With PET-OMat-S (machine-learned potential), we obtain for Ti4ZrSiN2 (P-6m2) a C44 of 42.05 GPa, a Hill-averaged Poisson ratio of 0.382, a longitudinal acoustic velocity (polycrystalline average) of 6.160 km/s, a v$_t$ (polycrystal) of 2.690 km/s and a Debye temperature (elastic) of 377.4 K. With PET-MAD-S 1.6 (machine-learned potential), we obtain for ZrAgGa (P-62m) a C44 of 57.16 GPa, a Hill-averaged Poisson ratio of 0.367, a longitudinal acoustic velocity (polycrystalline average) of 4.501 km/s, a v$_t$ (polycrystal) of 2.061 km/s and a Debye temperature (elastic) of 261.2 K. Calculations on Co$_5$PdPt$_2$ (R3m) with EAM (force field) yield a C44 of 59.93 GPa, a Hill-averaged Poisson ratio of 0.363, a longitudinal acoustic velocity (polycrystalline average) of 4.714 km/s, a v$_t$ (polycrystal) of 2.188 km/s and a Debye temperature (elastic) of 313.8 K. With PET-OMat-S (machine-learned potential), we obtain for MnCo3Pt2Ni2 (P-4m2) a C44 of 119.1 GPa, a Hill-averaged Poisson ratio of 0.257, a longitudinal acoustic velocity (polycrystalline average) of 4.582 km/s, a v$_t$ (polycrystal) of 2.622 km/s and a Debye temperature (elastic) of 374.4 K. Calculations on L12 ScIr$_3$ (at 2 GPa) with DFT (PBEsol) yield a C44 of 190.1 GPa, a Hill-averaged Poisson ratio of 0.299, a longitudinal acoustic velocity (polycrystalline average) of 5.116 km/s, a v$_t$ (polycrystal) of 2.738 km/s and a Debye temperature (elastic) of 371.5 K. With MACE-MPA-0 (machine-learned potential), we obtain for ScIn2AlN4 (I4/mmm) a C44 of 138.6 GPa, a Hill-averaged Poisson ratio of 0.267, a longitudinal acoustic velocity (polycrystalline average) of 7.357 km/s, a v$_t$ (polycrystal) of 4.149 km/s and a Debye temperature (elastic) of 606.5 K. Calculations on MnCr2PbSe6 (R3) with MACE-MPA-0 (machine-learned potential) yield a C44 of 24.06 GPa, a Hill-averaged Poisson ratio of 0.324, a longitudinal acoustic velocity (polycrystalline average) of 3.638 km/s, a v$_t$ (polycrystal) of 1.856 km/s and a Debye temperature (elastic) of 218.3 K. Calculations on BaHOBr (P6$_3$mc) with MACE-MPA-0 (machine-learned potential) yield a C44 of 4.13 GPa, a Hill-averaged Poisson ratio of 0.370, a longitudinal acoustic velocity (polycrystalline average) of 3.185 km/s, a v$_t$ (polycrystal) of 1.447 km/s and a Debye temperature (elastic) of 167.1 K. Calculations on GeBi$_2$Se$_2$Te$_2$ (R-3m) with DFT-LDA yield a C44 of 34.71 GPa, a Hill-averaged Poisson ratio of 0.325, a longitudinal acoustic velocity (polycrystalline average) of 3.241 km/s, a v$_t$ (polycrystal) of 1.650 km/s and a Debye temperature (elastic) of 183.0 K. With SevenNet-l3i5 (machine-learned potential), we obtain for FeNi$_4$Zn$_3$ (P4/mmm) a C44 of 77.99 GPa, a Hill-averaged Poisson ratio of 0.358, a longitudinal acoustic velocity (polycrystalline average) of 5.057 km/s, a v$_t$ (polycrystal) of 2.380 km/s and a Debye temperature (elastic) of 349.2 K. Calculations on WIr$_3$Ni$_4$ (I4/mmm) with MACE-MPA-0 (machine-learned potential) yield a C44 of 151.5 GPa, a Hill-averaged Poisson ratio of 0.318, a longitudinal acoustic velocity (polycrystalline average) of 5.183 km/s, a v$_t$ (polycrystal) of 2.678 km/s and a Debye temperature (elastic) of 379.7 K. Calculations on Ag$_5$Cu$_3$ (P4/mmm) with PET-MAD-S 1.6 (machine-learned potential) yield a C44 of 53.97 GPa, a Hill-averaged Poisson ratio of 0.351, a longitudinal acoustic velocity (polycrystalline average) of 3.766 km/s, a v$_t$ (polycrystal) of 1.803 km/s and a Debye temperature (elastic) of 243.9 K.